Task: estimate the HSE06 (relaxed in HSE06) result for interstitial H in amorphous In2O3 (remark: a learned potential made the glass; not checked against measurements; the RPA puts such levels lower in energy).
Answer: standard deviation over sites of the transition level (+1/-1, counting only the hydride at -1) 0.17 eV

Task: estimate the DD-PBE0 result for the O-site F dopant in amorphous InGaZnO (In/Ga/Zn = 1/3/6) (remark: a learned potential made the glass; not checked against measurements; some of its traps are shallow in r2SCAN, and may ionise in a larger cell).
Answer: standard deviation over sites of the transition level (+1/-1) 0.17 eV

Q: What does HISS give for substitutional N at the O site in amorphous InGaZnO₄ quenched at 3 K/ps (remark: a learned potential made the glass; not checked against measurements, and a related check on crystals missed; a single hole may be bound too weakly)?
A: The standard deviation over sites of the transition level (+1/0) is 0.37 eV, the standard deviation over sites of the transition level (0/-1) is 0.39 eV, the standard deviation over sites of the transition level above valence band (+1/0) is 0.33 eV and the standard deviation over sites of the transition level above valence band (0/-1) is 0.41 eV.

Task: estimate the r2SCAN meta-GGA result for N on O's site in amorphous In-Ga-Zn oxide (In:Ga:Zn = 1:1:2) (remark: a learned potential made the glass; not checked against measurements, and a related check on crystals missed; a single hole may be bound too weakly).
Answer: standard deviation over sites of the transition level (+1/0) 0.47 eV, standard deviation over sites of the transition level (0/-1) 0.27 eV, standard deviation over sites of the transition level above valence band (+1/0) 0.47 eV and standard deviation over sites of the transition level above valence band (0/-1) 0.26 eV

Q: What does HISS give for interstitial O in amorphous In-Ga-Zn oxide (In:Ga:Zn = 1:2:1) (remark: a learned potential made the glass; not checked against measurements, and a related check on crystals missed)?
A: The standard deviation over sites of the transition level (0/-2) is 0.24 eV and the standard deviation over sites of the transition level above valence band (0/-2) is 0.30 eV.

Q: What does DD-PBE0 give for the O-site F dopant in amorphous InGaZnO (In/Ga/Zn = 5/1/6) (remark: a learned potential made the glass; not checked against measurements; some sites trap no further electrons; some of its traps are shallow in r2SCAN, and may ionise in a larger cell)?
A: The standard deviation over sites of the transition level (+1/-1) is 0.29 eV.

Task: estimate the r2SCAN meta-GGA result for the F-for-O substitution in amorphous In-Zn oxide with 2 In to every 1 Zn (remark: a learned potential made the glass; not checked against measurements; only 8 of 16 sites gave a value; some sites trap no further electrons; some of its traps are shallow in r2SCAN, and may ionise in a larger cell).
Answer: standard deviation over sites of the transition level (+1/-1) 0.30 eV

Q: What does HISS give for the O-site Cl dopant in amorphous InGaZnO (In/Ga/Zn = 10/1/1) (remark: a learned potential made the glass; not checked against measurements; some sites trap no further electrons; some of its traps are shallow in r2SCAN, and may ionise in a larger cell)?
A: The standard deviation over sites of the transition level (+1/-1) is 0.47 eV.

Q: What does DD-PBE0 give for single hydrogen atom at an oxygen vacancy site in amorphous In-Ga-Zn oxide, cation ratio In:Ga:Zn = 2:1:2 (remark: a learned potential made the glass; not checked against measurements; leaves out sites that trap nothing; some of its traps are shallow in r2SCAN, and may ionise in a larger cell)?
A: The standard deviation over sites of the transition level (+1/-1) is 0.18 eV and the standard deviation over sites of the transition level (+1/-1, after any downhill hop at each charge) is 0.24 eV.

Task: estimate the DD-PBE0 result for interstitial O in amorphous In-Ga-Zn oxide (In:Ga:Zn = 1:3:2) (remark: a learned potential made the glass; not checked against measurements, and a related check on crystals missed).
Answer: standard deviation over sites of the transition level (0/-2) 0.21 eV and standard deviation over sites of the transition level above valence band (0/-2) 0.21 eV

Task: estimate the DD-PBE0 result for single hydrogen atom at an oxygen vacancy site in amorphous In-Ga-Zn oxide, cation ratio In:Ga:Zn = 3:1:2 (remark: a learned potential made the glass; not checked against measurements; leaves out sites that trap nothing; some of its traps are shallow in r2SCAN, and may ionise in a larger cell).
Answer: standard deviation over sites of the transition level (+1/-1) 0.31 eV and standard deviation over sites of the transition level (+1/-1, after any downhill hop at each charge) 0.24 eV

Task: estimate the DD-PBE0 result for interstitial H in a non-crystalline In-Ga-Zn mixed oxide (In:Ga:Zn = 2:2:1 by moles of metal) (remark: a learned potential made the glass; not checked against measurements; some of its traps are shallow in r2SCAN, and may ionise in a larger cell).
Answer: standard deviation over sites of the transition level (+1/-1) 0.25 eV and standard deviation over sites of the transition level (+1/-1, after any downhill hop at each charge) 0.25 eV

Task: estimate the DD-PBE0 result for an O vacancy holding two H in amorphous Ga-Zn oxide (Ga:Zn = 2:1) (remark: a learned potential made the glass; not checked against measurements).
Answer: standard deviation over sites of the transition level (+2/0) 0.26 eV and standard deviation over sites of the transition level (+2/0, after any downhill hop at each charge) 0.34 eV

Q: What does HSE06 hybrid DFT give for an O vacancy in amorphous In-Ga-Zn oxide (In:Ga:Zn = 4:1:1) (remark: a learned potential made the glass; not checked against measurements; the RPA puts such levels lower in energy; leaves out sites that trap nothing; some of its traps are shallow in r2SCAN, and may ionise in a larger cell)?
A: The standard deviation over sites of the transition level (+2/0) is 0.32 eV, the standard deviation over sites of the transition level (+2/0, after any downhill hop at each charge) is 0.31 eV and the standard deviation over sites of the transition level (+2/0, with both charges kept at one site) is 0.31 eV.

Task: estimate the r2SCAN meta-GGA result for an O vacancy holding one H in amorphous In-Ga-Zn oxide (In:Ga:Zn = 1:4:1) (remark: a learned potential made the glass; not checked against measurements; the RPA puts such levels lower in energy; some of its traps are shallow in r2SCAN, and may ionise in a larger cell).
Answer: standard deviation over sites of the transition level (+1/-1) 0.24 eV and standard deviation over sites of the transition level (+1/-1, after any downhill hop at each charge) 0.23 eV

Task: estimate the r2SCAN meta-GGA result for an O vacancy holding two H in amorphous In-Ga oxide (In:Ga = 1:2) (remark: a learned potential made the glass; not checked against measurements; the RPA puts such levels lower in energy).
Answer: standard deviation over sites of the transition level (+2/0) 0.27 eV and standard deviation over sites of the transition level (+2/0, after any downhill hop at each charge) 0.22 eV

Task: estimate the HSE06 hybrid DFT result for the O-site N dopant in amorphous InGaZnO (In/Ga/Zn = 5/1/3) (remark: a learned potential made the glass; not checked against measurements, and a related check on crystals missed).
Answer: standard deviation over sites of the transition level (+1/-1) 0.27 eV and standard deviation over sites of the transition level above valence band (+1/-1) 0.24 eV

Q: What does HSE06 (relaxed in HSE06) give for H interstitial in amorphous In-Ga-O (In:Ga = 2:1) (remark: a learned potential made the glass; not checked against measurements; the RPA puts such levels lower in energy; some of its traps are shallow in r2SCAN, and may ionise in a larger cell)?
A: The standard deviation over sites of the transition level (+1/-1) is 0.24 eV and the standard deviation over sites of the transition level (+1/-1, after any downhill hop at each charge) is 0.23 eV.

Q: What does DD-PBE0 give for O interstitial in amorphous In-Zn-O (In:Zn = 5:1) (remark: a learned potential made the glass; not checked against measurements, and a related check on crystals missed)?
A: The standard deviation over sites of the transition level (0/-2) is 0.16 eV and the standard deviation over sites of the transition level above valence band (0/-2) is 0.21 eV.

Task: estimate the HSE06 hybrid DFT result for an O vacancy capturing one H in amorphous In-Ga-O (In:Ga = 1:1) (remark: a learned potential made the glass; not checked against measurements; the RPA puts such levels lower in energy; some of its traps are shallow in r2SCAN, and may ionise in a larger cell).
Answer: standard deviation over sites of the transition level (+1/-1) 0.33 eV and standard deviation over sites of the transition level (+1/-1, after any downhill hop at each charge) 0.29 eV

Q: What does r2SCAN meta-GGA give for interstitial O in a non-crystalline In-Ga-Zn mixed oxide (In:Ga:Zn = 3:2:1 by moles of metal) (remark: a learned potential made the glass; not checked against measurements, and a related check on crystals missed)?
A: The standard deviation over sites of the transition level (0/-2) is 0.17 eV and the standard deviation over sites of the transition level above valence band (0/-2) is 0.19 eV.

Task: estimate the DD-PBE0 result for N on O's site in amorphous In-Ga-Zn oxide (In:Ga:Zn = 2:1:3) (remark: a learned potential made the glass; not checked against measurements, and a related check on crystals missed).
Answer: standard deviation over sites of the transition level (+1/-1) 0.33 eV and standard deviation over sites of the transition level above valence band (+1/-1) 0.30 eV

Task: estimate the r2SCAN meta-GGA result for a V_O+2H complex in a-InGaZnO (In:Ga:Zn = 3:1:1) (remark: a learned potential made the glass; not checked against measurements; the RPA puts such levels lower in energy).
Answer: standard deviation over sites of the transition level (+2/0) 0.28 eV and standard deviation over sites of the transition level (+2/0, after any downhill hop at each charge) 0.32 eV

Q: What does HSE06 (relaxed in HSE06) give for an O vacancy holding two H in amorphous Ga-Zn oxide (Ga:Zn = 5:1) (remark: a learned potential made the glass; not checked against measurements; the RPA puts such levels lower in energy)?
A: The standard deviation over sites of the transition level (+2/0) is 0.24 eV and the standard deviation over sites of the transition level (+2/0, after any downhill hop at each charge) is 0.31 eV.

Task: estimate the HSE06 hybrid DFT result for interstitial H in amorphous In-Ga-Zn oxide (In:Ga:Zn = 2:1:1) (remark: a learned potential made the glass; not checked against measurements; the RPA puts such levels lower in energy).
Answer: standard deviation over sites of the transition level (+1/-1, counting only the hydride at -1) 0.17 eV

Q: What does DD-PBE0 give for the O-site Cl dopant in amorphous InGaZnO (In/Ga/Zn = 1/1/4) (remark: a learned potential made the glass; not checked against measurements; some of its traps are shallow in r2SCAN, and may ionise in a larger cell)?
A: The standard deviation over sites of the transition level (+1/-1) is 0.26 eV.

Task: estimate the DD-PBE0 result for Cl on O's site in amorphous In-Ga-Zn oxide (In:Ga:Zn = 4:2:3) (remark: a learned potential made the glass; not checked against measurements; some of its traps are shallow in r2SCAN, and may ionise in a larger cell).
Answer: standard deviation over sites of the transition level (+1/-1) 0.24 eV

Q: What does DD-PBE0 give for an O vacancy holding one H in amorphous Ga-Zn oxide (Ga:Zn = 1:5) (remark: a learned potential made the glass; not checked against measurements; some of its traps are shallow in r2SCAN, and may ionise in a larger cell)?
A: The standard deviation over sites of the transition level (+1/-1) is 0.21 eV and the standard deviation over sites of the transition level (+1/-1, after any downhill hop at each charge) is 0.21 eV.

Task: estimate the r2SCAN meta-GGA result for a V_O+2H complex in a-InGaZnO (In:Ga:Zn = 2:3:1) (remark: a learned potential made the glass; not checked against measurements; the RPA puts such levels lower in energy).
Answer: standard deviation over sites of the transition level (+2/0) 0.14 eV and standard deviation over sites of the transition level (+2/0, after any downhill hop at each charge) 0.20 eV

Q: What does HSE06 (relaxed in HSE06) give for an O vacancy holding two H in amorphous In-Zn oxide (In:Zn = 1:2) (remark: a learned potential made the glass; not checked against measurements; the RPA puts such levels lower in energy)?
A: The standard deviation over sites of the transition level (+2/0) is 0.17 eV and the standard deviation over sites of the transition level (+2/0, after any downhill hop at each charge) is 0.18 eV.